When Gd₃CuO₆ [#2] (temperature: 300, grain: 20) is calculated with Boltzmann equation in r²SCAN+U, the r2SCAN+U BTE mode-averaged phonon linewidth normalized by frequency at room temperature is 2.64 % and the off-diagonal share of the phonon thermal conductivity at room temperature in an r2SCAN+U BTE calculation is 12.67 %.